Calculated properties

r2SCAN+rVV10 run on clean TiN(100) surface after uptake of 1.4 I atoms/nm², reaction HI(g) → I(surface) + 1/2 H2(g), 0.71 nm² surface cell (remark: not checked against measurements) finished: average reaction energy from zero to this coverage = -2.07 eV
RPBE-D3(0) on r2SCAN+rVV10 geometries run on one H atom on free-standing bicrystalline graphene with a 21.8° misorientation (pentagon-heptagon tilt boundary) (remark: r2SCAN+rVV10 missed the one such barrier measured; bonds of the sheet break open; the atom probably desorbs more easily than it passes; partly strain, at r2SCAN+rVV10's lattice constant) finished: energy barrier for passing through the sheet from the landing site = 2.91 eV
hybrid DFT (HSE06) run on sapphire (Al2O3), oxygen vacancy defect next to a calcium dopant on an aluminum site (VO–CaAl), charge +2, spin 1/2, about C1 symmetry, nucleus: O with 3 Al at 1.84 to 1.91 Å and 1 Ca at 2.33 Å, 2.67 Å from the atom with the most spin finished: isotropic hyperfine parameter a for ¹⁷O = -3.68 MHz, axial component of the ¹⁷O hyperfine tensor, (A∥ − A_iso)/2 = -4.45 MHz, ¹⁷O quadrupole coupling constant = 2.86 MHz, quadrupole asymmetry parameter = 0.32, net spin within the atom's Voronoi cell = 0.023 electrons, Ns↑ − Ns↓ in the atom's PAW sphere = 0.001 electrons
PBEsol on HSE06 geometries run on monoclinic HfO2 (P2_1/c, monoclinic), palladium dopant on a hafnium site (PdHf), charge +2, spin 1, about C1 symmetry, nucleus: O with 1 Pd at 2.00 Å and 2 Hf at 2.29 to 2.39 Å, with the most spin finished: isotropic hyperfine parameter a for ¹⁷O = -12.6 MHz, axial component of the ¹⁷O hyperfine tensor, (A∥ − A_iso)/2 = -34.5 MHz, ¹⁷O quadrupole coupling constant = -3.75 MHz, net spin within the atom's Voronoi cell = 0.567 electrons
DD-PBE0 on HSE06 geometries run on zircon-type HfSiO4, phosphorus dopant on a silicon site next to an aluminum dopant on a silicon site (PSi–AlSi), charge +1, spin 1/2, about Cs symmetry, nucleus: Hf with 8 O at 2.10 to 2.33 Å, 2.33 Å from the atom with the most spin (remark: the isotropic part lacks core polarization) finished: isotropic hyperfine coupling constant of ¹⁷⁷Hf = -10.8 MHz, ¹⁷⁷Hf anisotropic hyperfine parameter b (A∥ = a + 2b) = -0.54 MHz
r2SCAN-D4/SMD//B3LYP-D4 run on Si–C bond cleavage by HF in the low-k organosilicate cluster model Si(OH)3-CH3 in aqueous solution, A-type (associative) path, +1 explicit H2O, 1 M etchant (remark: this method missed its lab check; the change with temperature is unreliable) finished: base-10 logarithm of the per-bond Eyring rate in s⁻¹ at 80 °C and an etchant concentration of 1 mol L⁻¹ = -12.4
DFT (r2SCAN) run on amorphous phase of In-Ga-Zn-O with 1:3:6 cation stoichiometry, Ga atom (with a share of the trapped electrons; neighbours O at 1.88, 1.88 and 1.93 Å; nearest metal Zn at 2.52 Å; 1.69 Å from the defect) at an O vacancy holding one H (charge -1; as H on metal; the missing O was bonded to 1 Ga and 3 Zn; nearest metals Zn at 1.5 Å, Ga at 1.7 Å, Zn at 2.0 Å, Zn at 2.3 Å and Ga at 3.4 Å) (remark: not checked against measurements; a learned potential made the glass; metals trap two of the electrons, and in HSE06 such forms are almost never as stable as charge +1; without the cell's charged background, about 0.2 eV higher per unit of positive charge; with the core hole its sign may differ) finished: Ga 1s binding energy shift without final-state effects, relative to the Ga average in the defect-free film = -0.16 eV, Ga 1s binding energy shift without final-state effects, relative to the same atom in the absence of the defect = -0.05 eV
transition-state theory on PBEsol run on a single Ta adatom on Ti(0001) under 1.5% of biaxial compression (remark: not checked against measurements; the program warned about an electronic state; functionals disagree on its spin; only a scale, as the barrier is under 3 kT) finished: jump rate per path along the easiest diffusion direction at 25 °C = 1.2e+11 s⁻¹, jump rate per path along the easiest diffusion direction at 100 °C = 1.9e+11 s⁻¹, jump rate per path along the easiest diffusion direction at 250 °C = 3.4e+11 s⁻¹, jump rate per path along the easiest diffusion direction at 400 °C = 4.7e+11 s⁻¹
DFT (r2SCAN) run on indium zinc oxide (amorphous, 1 In per 1 Zn), Zn atom (neighbours O at 1.95, 1.96, 1.97 and 2.05 Å; nearest metal Zn at 3.03 Å), pristine, quenched model 7 (remark: not checked against measurements; a learned potential made the glass) finished: Zn 1s binding energy shift without final-state effects, relative to the Zn average in the defect-free film = 0.00 eV
optB88-vdW//rev-vdW-DF2 run on reaction AlCpI2* → AlI2* + (Cp)* on Al/Cu-terminated η2-CuAl(001) (axes b < c < a) (remark: this method puts whole depositions too far uphill; an adsorbate's ring lies on the surface, and has nearly left its metal) finished: reaction energy with each species adsorbed separately = 0.23 eV
transition-state theory on ωB97M-V//r2SCAN+rVV10 run on hydroxyl-covered (0001) face of hexagonal La2O3 with an areal density of 10.0 OH nm⁻², reaction O-H* + AlMe3 → O-AlMe2* + CH4 (first ligand exchange), 1.20 nm² surface cell (remark: r2SCAN+rVV10 missed its lab check on barriers) finished: log10 of the surface reaction rate constant in s⁻¹, starting from the adsorbed state, at 100 °C = 2.5, log10 of the surface reaction rate constant in s⁻¹, starting from the adsorbed state, at 200 °C = 4.6, log10 of the surface reaction rate constant in s⁻¹, starting from the adsorbed state, at 300 °C = 5.9, log10 of the surface reaction rate constant in s⁻¹, starting from the adsorbed state, at 400 °C = 6.9
RPBE run on single palladium atom on the (100) face of nickel (remark: the same calculation in r2SCAN+rVV10 missed its lab check on metal adatoms) finished: energy change on adsorbing an isolated atom on the surface (negative if bound) = -3.084 eV
DFT (r2SCAN) run on tetragonal Ti2N (P4_2/mnm, tetragonal), zinc diffusing by the vacancy mechanism, substitutional on the Ti site, paired with V_Ti finished: Zn magnetic moment at the saddle point = 0.01 μ_B, V_rel (saddle point) = -1.1 Å^3, d_min(Zn-N) at the TS = 2.20 Å, d_min(Zn-Ti) at the TS = 2.69 Å
B2GP-PLYP-D3(BJ)//ωB97X-D3(BJ) run on gas-phase dissociative electron attachment e⁻ + NiH(dmamp) → Ni(dmamp)⁻ + H, dmamp: 1-dimethylamino-2-methyl-2-propoxo (remark: not checked against measurements; a ground state's spin is unsure; an electronic state is unsure) finished: reaction threshold energy from thermochemistry at 0 K = 2.88 eV
PBEsol on HSE06 geometries run on zinc-blende SiGe (F-43m, cubic), tantalum dopant on a silicon site (TaSi), an ordered alloy, charge 0, spin 1/2, about D2d symmetry, nucleus: Ge with 4 Si at 2.39 to 2.40 Å, 6.07 Å from the atom with the most spin, mean of 8 alike (remark: the isotropic part lacks core polarization) finished: a_iso(⁷³Ge) = -0.19 MHz, uniaxial part (A∥ − A_iso)/2 of the Ge-73 hyperfine tensor = -0.12 MHz
r2SCAN+rVV10//rev-vdW-DF2 run on the reaction Si2H6* → SiH3SiH2* + H* on Si-terminated tetragonal WSi2(112) precovered with 16.9 F per nm², 1.24 nm² cell (remark: the same calculation in rev-vdW-DF2 missed its lab check on clean surfaces' barriers; the layer has a lower arrangement that the search missed; the surface itself rearranges; counts from the reactant's rearranged layer; the top may be too high, as its layer is in a higher form than the reactant's; may include a further rebuilding of the surface) finished: transition-state energy relative to the gas-phase reactant = 1.06 eV
harmonic transition-state theory on rev-vdW-DF2 run on reaction NiCp(NO)* → Ni(NO)* + (Cp)* on Al/Ni-terminated NiAl(110) precovered with 2.1 CH3CH(CH2)CH3 per nm², surface cell area 0.94 nm² (remark: this method missed its lab check on clean surfaces' barriers; a lower path may have been missed; DFT didn't follow the whole path; may be too fast, as any rise to the separated fragments isn't counted) finished: log10(kf/s⁻¹) at 200 °C = -11.0, log10(kf/s⁻¹) at 300 °C = -6.7, log10(kf/s⁻¹) at 400 °C = -3.6, log10 of the reactive sticking coefficient at 300 °C, neglecting site blocking by the layer = -4.5
DFT (r2SCAN) run on palladium at the Σ7 (321)[-111] symmetric tilt grain boundary in fcc copper, solute swapped for a Cu atom 3.0 Å from the plane of the boundary, one per 0.96 nm² of boundary area (remark: this method missed its lab check) finished: segregation energy relative to a substitutional site in bulk Cu (negative = favorable segregation) = -0.09 eV
HSE06-D3(BJ)//r2SCAN+rVV10 run on α-cristobalite SiO2(101) surface with a coverage of 4.9 Cl/nm², etch step (*O)3SiCl + HF(g) + NH3(g) → (*O)2SiClF + *OH + NH3(g) (HF breaking the Si-O back bond, with NH3 as the proton's relay), 1.63 nm² surface cell (remark: not checked against measurements) finished: co-adsorption energy of the two reactant molecules (negative if bound) = -0.91 eV, relative energy of the separated products (separated reactants = 0) = 0.24 eV, rxn energy (sep. reactants → sep. products, best site found) = -0.22 eV, E(adsorbed products) − E(separated reactants) = -0.38 eV
r2SCAN-D4/SMD//B3LYP-D4 run on aqueous reaction Si(NHSiH3)F2-NHSiH3 + HF2⁻ (Si–N scission, SiN_x cluster model), explicit solvation by 3 further H2O, 1 mol dm⁻³ etchant, by an associative mechanism (remark: this method missed its lab check; ωB97M-V's Si-N barriers are far below those from measured etch rates) finished: Gibbs free energy barrier at 25 °C (largest rise from the reactants or any preceding minimum) = 29.2 kJ/mol, base-10 logarithm of the per-bond Eyring rate in s⁻¹ at 25 °C and an etchant concentration of 1 mol L⁻¹ = 7.7
r2SCAN+rVV10 run on (0001)-oriented β-Si3N4 capped with F and NH at respective areal densities of 6.0 and 6.0 per nm², etch step (*N)SiF3 + H2O(g) → *NH + SiF3(OH)(g) (H2O breaking the last Si-N back bond; once the site has reacted with 2 HF), 1.50 nm² surface cell (remark: charges from the smooth valence density) finished: net Bader charge on the Si atom involved in the reaction at the transition state = 3.25 e, net Bader charge on the N atom involved in the reaction at the transition state = -2.16 e, net Bader charge on the O atom involved in the reaction at the transition state = -1.35 e, net Bader charge on the H atom involved in the reaction at the transition state = 0.54 e
HSE06 ΔSCF on r2SCAN+rVV10 geometries run on fluorinated monoclinic ZrO2(001) surface with 7.5 bridging F atoms per nm², Cl atom (bonded to Zr of the surface) of reacted SiMe3Cl (split into C3H9Si (on O) and Cl (on Zr)), adsorbate coverage of 0.93 per nm² (remark: its lab check passed, but had no case like this; other products may be lower) finished: Cl 2p3/2 core-level binding energy (CLBE, from the surface's pre-adsorption vacuum level, aligned to one measured peak) = 203.47 eV
DFT (r2SCAN) run on Zn segregant at the N-terminated Rh(111)/WC-type TaN(0001) coincidence interface, lowest-energy site, one solute atom per 1.00 nm², 16:13 surface unit cell match, twist angle 13.9°, TaN strain 1.5% and 1.5% (remark: an idealized interface, with no sites tried inside the TaN) finished: minimum Zn-N distance from the solute = 2.34 Å, minimum Zn-Rh distance from the solute = 2.59 Å, Bader charge on the Zn solute atom = 0.68 e, Voronoi polyhedral volume of the Zn solute atom = 13.1 Å^3
hybrid DFT (HSE06) run on cubic BN (F-43m, cubic), manganese dopant on a boron site (MnB), charge 0, spin 2, about D2d symmetry, nucleus: B with 4 N at 1.56 Å, 3.62 Å from the atom with the most spin, mean of 6 alike (remark: the ground state is unsure; in a test radical the isotropic part was over 25% off the all-electron value) finished: isotropic ¹¹B hyperfine coupling constant = 0.02 MHz, axial part b of the boron-11 hyperfine tensor (where A∥ = a + 2b) = 0.55 MHz